Calculated properties

When Ta on Hf's site in monoclinic HfO2 (space group P21/c) (charge -1, spin 1, about C1 symmetry, nucleus: O with 3 Hf at 2.13 to 2.23 Å and 1 Ta at 2.21 Å, 2.21 Å from the atom with the most spin) is calculated with r2SCAN on HSE06 geometries, the ¹⁷O NQCC is -0.92 MHz and the net spin within the atom's Voronoi cell is 0.077 electrons.
We ran transition-state theory on optB88-vdW//r2SCAN+rVV10 on the reaction [C4H9O3P]H* + MoF6 → [C4H9O3P]MoF5* + HF at a full inhibitor layer of butylphosphonic acid (bound by BuPO3H2 → PC4H10O3* + ½ H2; 5.6 per nm²) on bare TiN(100) (1.78 nm² cell, gas at 10 Pa) (remark: not checked against measurements; from a constrained structure, not a true saddle; its electronic state is in doubt; the adsorbed precursor is ionized, so this holds only at about one per cell; with estimated vibrations) and found that its activation energy of the reaction from the adsorbed state, from the local Arrhenius slope at 400 °C is 4.36 eV and its log10 k$_{fwd}$ (k$_{fwd}$ in s⁻¹, adsorbed reactant) at 400 °C is -21.9.
We ran HSE06 + Boltzmann transport with a constant relaxation time on monoclinic As$_3$Mo$_2$ (space group C2/m) (r2SCAN-relaxed structure, b < c < a) (remark: the same calculation in r2SCAN missed its lab check on Hall coefficients for a constant mean free path; a component's sign depends on the scattering that is assumed; so anisotropic that a polycrystal's value can lie far from the mean) and found that its orientationally averaged weak-field ordinary Hall coefficient at 295 K is 11.7 ×10⁻¹⁰ m³/C.
We ran r2SCAN+rVV10 on rescaled rev-vdW-DF2 geometries on outward hopping of atomic H at the Ru(0001) facet (least tightly bound of 6 adsorbed H per cell (10.5 per nm²), returning to its most stable surface site from its most stable site up to 2.15 Å below, with the others kept on the surface) (remark: not checked against measurements; the saddle leads to a state with another adatom moved) and found that its overall activation barrier E$_a$ (not ZPE-corrected) is 0.06 eV.
When an M-phase (P21/c) HfO$_2$ ($\bar{1}$11) film with 6 layers of metal ions and vacuum on both sides (clean film with 2 Dy on the Hf sublattice and 1 O vacancy per cell (A = 44 Å²), Dy in the second-outermost cation layer) is calculated with r2SCAN+rVV10 (remark: this method missed its lab check), the segregation energy from the film's middle (negative if favorable) is -0.316 eV per Dy.
When a 5-atom Rh cluster on Ir(111) (lowest form found, unreacted with the surface) is calculated with DFT-PBEsol (remark: the same calculation in r2SCAN+rVV10 missed its lab check; its magnetic state differs between methods), the per-atom dissociation energy of the supported cluster into isolated adatoms is 0.62 eV, the excess energy per atom relative to the bulk metal is 0.78 eV, the cohesive energy per atom of the adsorbed cluster, including its bonding to the surface, vs. free atoms (positive = bound) is 5.89 eV and the energy cost of dividing into two surface-bound clusters with 3 and 2 atoms is 1.34 eV.
We ran DFT-HSE06 on a water molecule taken up intact or as two OH groups by a loosely packed amorphous InGaZnO$_4$ network of density 4.75 g/cm³ (at a site beside a void where it rests at charge 0 as two hydroxyls, with O bonded to Zn at 2.08 Å, In at 2.22 Å, Zn at 2.23 Å, and O bonded to Zn at 2.01 Å, In at 2.36 Å, In at 2.37 Å, Fermi level at the conduction band minimum, against water vapour) (remark: a learned potential made the glass; not checked against measurements, and a related check on crystals missed; without dispersion; one site in one model) and found that its ΔE$_f$ (charge 0) is -1.45 eV.
When the reaction MoO2Cl2* + SiH3* → MoO2Cl* + SiH3Cl* on Mo/Si-terminated tetragonal MoSi2(110) is calculated with rev-vdW-DF2, the breaking Mo-Cl bond distance at the TS is 3.02 Å, the Cl-Si bond length in the transition state (forming bond) is 2.78 Å, the magnitude of the imaginary frequency at the transition state in the rigid-slab approximation is 116 cm⁻¹, the total net Bader charge of the adsorbed species in the TS geometry is -1.32 e and the ΔE$_{ZPE}$‡ for the forward reaction is -0.02 eV.
When a substitutional chlorine impurity (Cl_O) in amorphous In-Ga-Zn-O of composition In:Ga:Zn = 3:2:1 (Fermi level at the CB minimum, reservoirs ½Cl$_2$ and ½O$_2$) is calculated with HISS (remark: a learned potential made the glass; not checked against measurements; some of its traps are shallow in r2SCAN, and may ionise in a larger cell), the standard deviation of the site-dependent formation energy for the charge state q = -1 is 0.75 eV.
We ran DFT-HSE06 on Nb on Si's site in alpha-quartz SiO2 (space group P3221) (charge -1, spin 1, about C2 symmetry, nucleus: Si with 4 O at 1.58 to 1.63 Å, 3.2 Å from the atom with the most spin, mean of 2 alike) (remark: the isotropic part lacks core polarization) and found that its eigenvalue of A(²⁹Si) closest to zero is -8.02 MHz, its ²⁹Si principal hyperfine coupling constant (intermediate in magnitude) is -8.51 MHz and its ²⁹Si A-tensor eigenvalue of greatest magnitude is -10.5 MHz.
When one Rh atom on a free-standing graphene membrane with a H-terminated nanopore made by removing one six-membered ring, with 6 rim atoms bearing one H each is calculated with RPBE on r2SCAN+rVV10 geometries (remark: the same calculation in r2SCAN+rVV10 missed its lab check), the E$_b$ at the lowest-energy site, relative to the free atom (positive = bound) is 1.70 eV, the energy of the transition state for crossing the sheet, with the free atom as zero is -0.76 eV, the ΔE$_{min}$ (ref. adatom on pristine sheet) is -0.80 eV and the energy of the penetration transition state referenced to the adatom on the pristine sheet is 0.15 eV.
When Hf-site Si at the (011) head-to-tail 90° domain boundary in ferroelectric Pca21 HfO$_2$ (twin operation (a,c,b) swapping the b and c axes, q = 0, defect position (0, 0, 0) in the non-polar parent cell, wall area per defect 74 Å²) is calculated with r2SCAN+rVV10 (remark: not checked against measurements), the absolute energy difference between the two domains is 0.001 eV.
We ran r2SCAN+rVV10 on the reaction N-H* + Ru(EtCp)2 → N-Ru(EtCp)* + EtCpH (Ru(EtCp)2 = bis(ethylcyclopentadienyl)ruthenium) at a full inhibitor layer of benzotriazole (bound by benzotriazole + NH2* → C6H4N3* + NH3; 3.4 per nm²), less one molecule per cell, on a-Si$_3$N$_4$ slab terminated by NH$_2$ (4.3 nm⁻²) and NH (4.3 nm⁻²) (1.16 nm² surface unit cell) (remark: one patch of a glass that a learned potential made; the slab has a lower form) and found that its net Bader charge of the reacting N atom at the TS is -1.65 e, its net Bader charge of the reacting H atom at the TS is 0.32 e, its net Bader charge of the reacting Ru atom at the TS is 0.80 e and its net Bader charge of the reacting C atom at the TS is -0.16 e.
We ran r2SCAN on rescaled PBEsol geometries on a free-standing (111) nanofilm (thickness 2.2 nm) of cubic Co (cobalt metal) (space group Fm$\bar{3}$m) (11 ML thick) and found that its largest atomic moment, m$_{max}$ is 1.91 μ_B, its lowest signed atom-resolved magnetic moment (positive along the largest moment) is 1.87 μ_B and its Σμ_i over all atoms in the 11-atom cell is 20.72 μ_B.
When Mg-Hf co-doped wurtzite Al$_{0.75}$Sc$_{0.25}$N with 2.08% Mg and 2.08% Hf on the cation sites (zero external stress, random alloy modelled by one Al$_{34}$Sc$_{12}$HfMgN$_{48}$ SQS, no domain walls) is calculated with r2SCAN+rVV10 (remark: this method missed its lab check), the 33 component of the piezoelectric strain tensor d is 15.6 pm/V, the 31 component of the piezoelectric strain tensor d is -5.8 pm/V, the 15 component of the piezoelectric strain tensor d is -2.7 pm/V and the thin-film piezoelectric coefficient d33,f along c, substrate-clamped is 9.38 pm/V.
When the reaction Ti(N(CH3)2)2(C2H4)Cl* → Ti(N(CH3)2)2Cl* + C2H4* on Al-terminated γ-TiAl(110) is calculated with harmonic transition-state theory on RPBE//rev-vdW-DF2 (remark: may include the slab's own magnetism; the program warned about an electronic state), the log10(k$_1$/s⁻¹), forward step, T = 200 °C is 9.7, the log10(k$_1$/s⁻¹), forward step, T = 300 °C is 10.4, the log10(k$_1$/s⁻¹), forward step, T = 400 °C is 11.0 and the common logarithm of the rate constant of the back reaction in s⁻¹ per site, at 300 °C and unit coverages is 9.3.
We ran DFT-r2SCAN on an In atom (bonded to 5 O at 2.07 to 2.18 Å) in amorphous 2:1:1 indium-gallium-zinc oxide (pristine, quenched model 2) (remark: such values missed their lab check, which had only other elements; a learned potential made the glass) and found that its ¹¹⁵In nuclear quadrupole coupling constant (C_Q) is 135 MHz and its η (EFG) is 0.48.
We ran r2SCAN on r2SCAN+rVV10 geometries on a C atom (in C2H6Si; bonded to 3 H and Si) of the adsorbed product of the step SiMe3* → SiMe2* + Me* (earlier: SiMe3(NMe2) dissociates at its bond to NMe2) on Mo(110) (clean surface) (areal coverage of 0.89 per square nanometer) (remark: the product may have lower forms) and found that its net Bader charge of the carbon atom in the ground state is -0.72 e, its atoms-in-molecules (AIM) charge on C with the core vacancy present and its charge counted is -1.37 e and its number of electrons gained by the adsorbate on core-hole formation from Bader analysis, which overestimates the charge transfer is 0.75.
When the reaction Ni(Me-amd)* → Ni(CH3NC(CH3)NCH2)* + H* on Ni/Si-terminated NiSi(111) (Me-amd: N,N'-dimethylacetamidinate) is calculated with harmonic transition-state theory on r2SCAN+rVV10//rev-vdW-DF2 (remark: the same calculation in rev-vdW-DF2 missed its lab check on barriers; the barrier may be too low, as DFT didn't follow the whole path), the log10(k$_1$/s⁻¹), forward step, T = 200 °C is 0.5, the log10(k$_1$/s⁻¹), forward step, T = 300 °C is 2.7, the log10(k$_1$/s⁻¹), forward step, T = 400 °C is 4.2 and the common logarithm of the rate constant of the back reaction in s⁻¹ per site, at 300 °C and unit coverages is -2.5.
We ran DFT-PBEsol on Ni6 cluster adsorbed on clean MgO(100) (unreacted with the surface) (remark: the same calculation in r2SCAN+rVV10 missed its lab check; the flat form isn't level) and found that its energy of the heaped or upright form less the flat-lying form is -1.76 eV.
We ran B2GP-PLYP-D3(BJ)//ωB97X-D3(BJ) on the gas-phase dissociative ionization e⁻ + SiCl3(OtBu) → SiCl3⁺ + OtBu + 2 e⁻ (remark: not checked against measurements) and found that its 0 K thermochemical threshold energy is 12.96 eV.
When the reaction RuH2* → RuH* + H* on Ru/Si-terminated CsCl-type RuSi(110) is calculated with rev-vdW-DF2, the breaking Ru-H bond distance at the TS is 2.45 Å, the magnitude of the imaginary frequency at the transition state in the rigid-slab approximation is 146 cm⁻¹, the total net Bader charge of the adsorbed species in the TS geometry is -0.91 e and the ΔE$_{ZPE}$‡ for the forward reaction is -0.05 eV.
We ran HSE06 on r2SCAN geometries on an O atom (bonded to 1 Ga and 3 Zn; to 1 Ga and 4 Zn without the defect; 2.71 Å from the defect) at interstitial H (charge -1; as H on metal; nearest metals Zn at 1.6 Å, Zn at 1.7 Å, Ga at 2.3 Å, Zn at 2.9 Å and Zn at 3.0 Å) in amorphous 1:3:6 indium-gallium-zinc oxide (remark: such values missed their lab check; a learned potential made the glass; usually not the lowest form at this charge) and found that its ¹⁷O QCC (C_Q) is -3.54 MHz.
We ran r2SCAN-D4//ωB97X-D3(BJ) on the gas-phase dissociative electron attachment e⁻ + tBuF → CH3CF(CH2)CH3⁻ (as loosely held pieces) + H (parent molecule: tert-butyl fluoride) (remark: not checked against measurements) and found that its 0 K thermochemical threshold energy is 2.49 eV.
We ran HISS on V_O–S complex near the a-Al$_2$O$_3$/a-InGaZnO$_4$ interface (depth in a-InGaZnO$_4$ = 2.4 Å, relative to interface 1) (remark: one site in one model; shallow levels aren't counted; includes a wider rearrangement of the stack) and found that its stable charge state q at E$_F$ = E$_V$ (amorphous InGaZnO$_4$) is 4 e and its q(E$_F$ = E$_{CBM}$), a-InGaZnO$_4$ is 0.00 e.
We ran DFT-PBEsol on hexagonal GaHfPt (space group P$\bar{6}$2c) (r2SCAN-optimized geometry) and found that its resistivity–mean free path product for transport along a, constant-λ approximation is 83.9 ×10⁻¹⁶ Ω m², its c-axis ρ₀λ figure of merit in the constant-mean-free-path approximation is 17.5 ×10⁻¹⁶ Ω m² and its ρλ product (constant mean free path, from the direction-averaged conductivity) is 37.1 ×10⁻¹⁶ Ω m².
When a Ga atom (with a share of the trapped electrons; neighbours O at 1.89, 1.91 and 1.94 Å; nearest metal Zn at 2.93 Å; 2.48 Å from the defect) at interstitial H (charge -1; as a hydroxyl; nearest metals Ga at 2.5 Å, In at 2.5 Å, In at 2.6 Å, In at 2.7 Å and Zn at 2.8 Å) in amorphous 1:1:4 indium-gallium-zinc oxide is calculated with DFT-r2SCAN (remark: not checked against measurements; a learned potential made the glass; it may ionize in a larger cell; metals trap two of the electrons, and in HSE06 such forms are almost never as stable as charge +1; includes a lasting rearrangement of the glass; without the cell's charged background, about 0.2 eV higher per unit of positive charge; with the core hole its sign may differ), the Ga 1s binding energy shift in the initial-state approximation, relative to the Ga mean in the pristine film is -0.22 eV and the defect-induced initial-state shift in the Ga 1s binding energy of the same atom is -0.16 eV.
We ran transition-state theory on rev-vdW-DF2//r2SCAN+rVV10 on the reaction [C4H10O3P]H* + Hf(NMe2)4 → [C4H10O3P]Hf(NMe2)3* + HNMe2 (Hf(NMe2)4 = tetrakis(dimethylamido)hafnium) at a full inhibitor layer of butylphosphonic acid (bound by BuPO3H2 + OH* → PC4H10O3* + H2O; 3.4 per nm²), less one molecule per cell, on amorphous TiO2 with 4.1 OH per nm² (1.46 nm² cell, gas at 10 Pa) (remark: not checked against measurements; an upper limit; one patch of a glass that a learned potential made; the reference layer relaxed to a lower form; with estimated vibrations) and found that its log10 of the net rate per site in s⁻¹ at 150 °C, ignoring competing reactions is 4.1, its log10 of the net rate per site in s⁻¹ at 250 °C, ignoring competing reactions is 4.1 and its log10 of the net rate per site in s⁻¹ at 350 °C, ignoring competing reactions is 4.0.
When the Ag–Hf pair (neutral atoms, isolated) (lowest-energy state found, with respect to the isolated atoms) is calculated with scalar-relativistic PBE0 (remark: not checked against measurements; lacks spin-orbit coupling, which matters here), the interatomic potential energy U(r) at r = 1.1 Å is 148.5 eV, the interatomic potential energy U(r) at r = 1.2 Å is 94.34 eV, the interatomic potential energy U(r) at r = 1.3 Å is 60.41 eV, the interatomic potential energy U(r) at r = 1.4 Å is 38.72 eV, the interatomic potential energy U(r) at r = 1.5 Å is 24.85 eV and the interatomic potential energy U(r) at r = 1.6 Å is 15.94 eV.
We ran rev-vdW-DF2 with HSE06 band edges on the $\mathrm{Y_{Si}}$ defect in zircon-type ZrSiO$_4$ (Δμ$_i$ = 0 for all elements, relative to the elemental phases) (remark: not converged with the cell's size; not checked against measurements) and found that its defect formation energy E^f for a mid-gap Fermi level is 2.72 eV and its ground-state defect charge for E$_F$ − E$_V$ = E$_g$/2 is -1 e.
When HfCl4 adsorbed on a full inhibitor layer of acetic acid (bound by AcOH + OH* → C2H3O2* + H2O; 5.4 per nm²) on amorphous Al$_2$O$_3$ with 7.2 OH/nm² (lateral cell area 1.11 nm², under 10 Pa of gas) is calculated with transition-state theory on r2SCAN+rVV10 (remark: not checked against measurements; one patch of a glass that a learned potential made; the reference layer relaxed to a lower form; the slab has a lower form; with estimated vibrations), the log10 of the equilibrium fractional coverage by the intact molecule at 250 °C, ignoring reactions is 0.0.
When the $\mathrm{C_{Si}}$-$\mathrm{C_{i}}$ complex in 4H-carborundum (4H polytype, charge +1, Cs symmetry, local vibrational mode: the 7th highest of 7, mostly of atoms other than the defect's C and C, in a phonon gap) is calculated with DFT-r2SCAN, the mode KE fraction on C at 1.48 Å from the defect C (maximum over 2 such atoms) is 0.19, the mode KE fraction on C at 1.52 Å from the defect C (maximum over 2 such atoms) is 0.16, the fraction of the mode's kinetic energy on a C atom 1.48 Å from the defect C (smaller fraction of 2 such atoms) is 0.14, the fraction of the mode's kinetic energy on a C atom 1.52 Å from the defect C (smaller fraction of 2 such atoms) is 0.08 and the fraction of the mode's kinetic energy on a nearby C atom is 0.02.